Task: estimate the r2SCAN result for a (11̄0) slab of CoMo₁₁Si₂₄ (P1).
Answer: surface formation energy 1.77 J/m²

Task: estimate the r2SCAN+rVV10 result for a (001) slab of CuLaI (C2/m).
Answer: surface formation energy 0.11 J/m²

Task: estimate the r2SCAN result for a (0001) slab of Na₂PbB₂O₆ (R3̄).
Answer: surface formation energy 0.40 J/m²

Q: What does r2SCAN+rVV10 give for a (0001) slab of Sb₂Se₂S (R3m)?
A: The surface formation energy is 0.16 J/m².

Task: estimate the r2SCAN result for the (01-11) surface of Li2GeF6 (P321).
Answer: surface formation energy 0.45 J/m²

Task: estimate the r2SCAN result for a (001) slab of V₃Ti₂C₄ (C2/m).
Answer: surface formation energy 2.38 J/m²

Task: estimate the r2SCAN result for the (010) surface of BiSc15Mo8O48 (Fmm2).
Answer: surface formation energy 0.82 J/m²

Task: estimate the r2SCAN+U+rVV10 result for a (100) slab of α-V₂CuO₆ (P1̄).
Answer: surface formation energy 0.84 J/m²

Q: What does r2SCAN give for a (321) slab of Al₃TaTi₄ (I4/mcm)?
A: The surface formation energy is 2.07 J/m².

Q: What does r2SCAN give for a (101̄0) slab of AlCaGe₂ (P3̄m1)?
A: The surface formation energy is 0.80 J/m².

Task: estimate the r2SCAN result for the (211) surface of keatite (SiO2) (P43212) (remark: may be polar).
Answer: surface formation energy 2.04 J/m²
Experimentally, SiO2 (amorphous) has a mean surface energy of 0.26 J/m² (296 K, total surface energy, anhydrous, heat of solution).

Q: What does r2SCAN+rVV10 give for a (110) slab of Ce₃LiS₆ (Cmc2₁)?
A: The surface formation energy is 0.72 J/m².